Simulation summary

Crystal; Symmetry; Case; Functional; Remark; Result
Th2S2SeH2; -; Ce_Th defect in a sheet, with 12.5% cerium; HSE06; -; "height difference Δz between the highest and lowest atoms 7.251 angstrom; average bond length at the dopant site (3 nearest neighbors) 2.271 angstrom; per-atom area change ΔA/A_0 -0.710 %"
Ti2Zr2N3; C2/m; -; r2SCAN; -; minimum atomic pair distance r_min 2.063 angstrom
double perovskite TiLa2MgO6; -; C_O defect (site 3 of 3), 1-in-24 replacement; r2SCAN; -; "net spin magnetic moment per cell 2 μ_B; largest local magnetic moment (spin contribution) 1.088 μ_B"
Bi5Sb7; Cm; neutral Sb_Bi defect (site 1 of 3), 36-atom supercell, Bi-rich conditions; MS0; doubtful: it includes the strain energy of another functional's geometry; defect formation energy 0.0 eV
HgCu2SiSeTe3(010) surface; Cm; 4.3-Å-thick slab; r²SCAN+SOC; doubtful: the cells may differ in a second way, such as a distortion that only some of them made, so their differences needn't come from the stated change; ionisation energy 5.4 eV
MnCo4; I4/m; -; PBEsol+DMFT; -; "largest persistent d-electron local moment in the paramagnet 2.977 μ_B; largest unscreened (instantaneous) d-shell local moment 3.317 μ_B"
ordered AuAl0.5Ga0.5GeSe4; C2; -; HSE06; -; computed energy band gap 1.8 eV
Al2WTi4C3; R3m; neutral W_Al defect (next to 6 Al and 6 Ti), 40-atom host supercell, chemical potentials taken from the elemental phases; optPBE-vdW; doubtful: it includes the strain energy of another functional's geometry; defect formation energy 2.2 eV